Simulation summary

r2SCAN run on intermetallic Mn2Fe2PdNi5 in Pmmm (remark: doubtful: the cell and its end members may not have kept one structure) finished: mixing enthalpy with respect to Pmmm Fe4PdNi5 and Pmmm Mn4PdNi5 = 37.22 meV atom⁻¹